Calculated properties

Formula, Space group, System, Functional, Result
Cs2AgScCl6, Fm-3m, -, r2SCAN+rVV10, energy of formation -2.17 eV per atom
Mg8Sn, I4/mmm, -, DFT (r2SCAN), net moment 0.00 μB per atom
Ir2SnSb, P-6m2, -, r2SCAN+rVV10, volume 19.2 Å³ per atom
Ba3FeSbO7, I4mm, -, r2SCAN+U, volume 15.1 Å³ per atom
LaAgTiO4, P4/nmm, -, HSEsol, calculated band gap 3.01 eV
ZnSnSbP, Cc, -, r2SCAN+rVV10, energy of the cheapest swap of two unlike atoms 0.61 eV
HfZr, P-6m2, (10-10) surface, DFT (r2SCAN), surface energy 1.94 J/m²
Sc3AsS, Pnma, (101) surface, DFT (r2SCAN), adsorption energy of whole H2O in r2SCAN -1.09 eV
Sr2Zn2Al, Immm, (001) surface, DFT (r2SCAN), work function 2.06 eV
MgNi3B2, P6422, "(20-21) face, ISPIN = 1", DFT (r2SCAN), surface energy 2.24 J/m²
CrB-type TaB, -, (150) face, DFT (r2SCAN), surface energy 3.67 J/m²
K2Mg3SiP4, Ibam, -, hybrid DFT (HSE06), energy of formation -0.66 eV per atom
RbPbBr3, Pnma, (102) face, r2SCAN+rVV10, surface energy 0.22 J/m²
Mn2Fe3Ga3, C2/m, -, DFT (r2SCAN), largest atomic moment 3.33 μB; magnetisation 1.57 T; size of the spin polarisation at Fermi level 12 %; lead of parallel spins over the best other order 8.9 meV per magnetic atom
Ca3AlN3, P21/c, -, GW (G0W0@r2SCAN), calculated band gap 4.00 eV
Fe5Co4Ge, R-3m, -, DFT (r2SCAN), largest atomic moment 2.98 μB; magnetisation 2.04 T; size of the spin polarisation at Fermi level 46 %; lead of parallel spins over the best other order 51 meV per magnetic atom
Hg4CdTe4Se, I-4, -, r2SCAN+rVV10, density 7.46 g/cm³; energy above competing phases 34 meV/atom; cohesive energy 1.94 eV/atom
Rb24Pb7BiF48, P1, -, DFT (r2SCAN), shear modulus 9 GPa; Young's modulus 24 GPa
CaYO(BO3), Pnma, -, DD-r2SCANH with spin-orbit coupling, excess of the least direct gap over the band gap by DD-r2SCANH 0.00 eV
rock-salt ScN, Fm-3m, "(100) surface, atoms: as cut", "HSE06, as a correction to r2SCAN", ionisation energy by HSE06 4.02 eV; electron affinity by HSE06 3.12 eV
Mg24ScAl15N32, P1, -, r2SCANh, density 3.15 g/cm³; energy above competing phases 116 meV/atom
InGaSeS, R3m, -, r2SCAN+rVV10, energy of formation -0.68 eV per atom
MnCo4Sn6, Cm, -, DFT (r2SCAN), energy of formation 0.08 eV per atom
MgGa2SiN4, I-42m, -, "a calculation of effective masses (r2SCAN on HSE06's structure, without spin-orbit coupling)", "density-of-states mass of the electrons 0.28 mₑ; density-of-states mass of the holes 1.90 mₑ; mean hole mass 1.24 mₑ; electrons' least distance to the next band, among the states near their edge 0.55 eV; electron mass in the lightest direction 0.27 mₑ; electron mass in the heaviest direction 0.32 mₑ"